Computed values

gaseous Mo(NtBu)2, name: bis(tert-butylimido)molybdenum by r²SCAN-D4//ωB97X-D3(BJ) (remark: not checked against measurements) => VDE (anion) 1.69 eV